Within r²SCAN, Fe2Ba2O5 (No. 40) is found to have a formation energy per atom of -2.32 eV/atom.
Within r2SCAN+rVV10, GeTaWS7 (No. 10) is found to have a formation energy per atom of -0.71 eV/atom.
WNbS4 (No. 51) was studied in r2SCAN+rVV10, where its volume per atom equals 18.9 Å³ per atom.
Within r2SCAN+U, RuTi2O5 (No. 31) is found to have a formation energy per atom of -2.65 eV/atom.
Within r2SCAN+U, Ni2HfO5 (R-3m) is found to have a largest atom-resolved magnetic moment of 1.77 Bohr magnetons, a magnetization of 0.00 T and an energy advantage of parallel spin alignment over the best alternative arrangement of -57 meV per magnetic atom.
cristobalite-type BAsO4 was studied in diffusion Monte Carlo on cohesion (with LDA's fixed nodes, against r2SCAN), where its DMC correction to the cohesive energy equals 0.04 eV/atom.
Within r2SCAN+rVV10, Ga2Ni3Sb4 (No. 12) is found to have a volumetric mass density of 7.96 g/cc, a signed distance to the hull of all other phases (positive above) of 37 meV/atom, a cohesive energy (E_coh) of 3.80 eV/atom and a D(E_F) of 0.35 per eV per atom.
Within r²SCAN, Sn6Ag3As (No. 160) is found to have a formation energy per atom of 0.17 eV/atom.
Mg3MnScN4 (P2/c) was studied in r²SCAN, where its largest atom-resolved magnetic moment equals 2.78 Bohr magnetons and its energy advantage of parallel spin alignment over the best alternative arrangement equals -332 meV per magnetic atom.
CoSbPO6 (No. 149) was studied in r2SCAN+U+rVV10, where its magnetization M equals 0.00 μB/atom.
MnTa (No. 221) (double counting: fixed, bands: pbesol, kelvin: 600) was studied in PBEsol+DMFT at 600 K with a fixed double counting, paramagnetic, where its charge gap of the paramagnetic DMFT solution equals 0.0 eV, its mass renormalisation factor within DMFT equals 1.17, its linear specific-heat coefficient γ (DMFT, per f.u.) equals 1.3 mJ/(mol K²), its maximum persistent local magnetic moment along one axis in the paramagnetic state (DMFT) equals 0.06 Bohr magnetons and its max. local √⟨m_z²⟩ (DMFT) equals 1.75 Bohr magnetons.
BiRuTaO7 (P21) was studied in r2SCAN+rVV10, where its formation energy per atom equals -1.80 eV/atom.
Within r2SCAN+U+rVV10, MoVF8 (No. 2) (remark: the magnetic order is undecided) is found to have a magnetization M of 0.30 μB/atom.
Within r²SCAN, ThLuO3F (No. 166) is found to have a magnetization M of 0.00 μB/atom.
YGa2 (P6/mmm) was studied in r²SCAN, where its bulk modulus B_0 equals 82 GPa.
Within r²SCAN, NbRuGaO6 (No. 2) is found to have a volume per atom of 10.6 Å³ per atom.